Simulation summary

crystal	symmetry	functional	result
negatively charged NV center with a back tin atom in cubic SiC strained by (0%, 0%, +1%) at ¹³C and ²⁹Si abundances of 0.8% and 7%	-	PBE (216 sites) and PyCCE	C-13 Fermi contact constant AFC at C1 74.3 MHz; number of nuclear memory qubits per defect 0.787; FID time T2* 0.454 µs; Hahn-echo T2 1.10 ms
scheelite-type PbThV2O8	I-4, no. 82	HSE06	calculated bandgap energy 3.53 eV